| formula | symmetry | method | crystallographic density D$_{x}$ [g/cm^3] | energy relative to the most stable decomposition products [meV/atom] | E$_{coh}$ per atom [eV per atom] | DOS at E$_{F}$ [per eV per atom] |
|---|---|---|---|---|---|---|
| PN$_{2}$ | Pa$\bar{3}$ | DFT-r2SCAN | 3.72 | 1181 | 3.52 | 0.23 |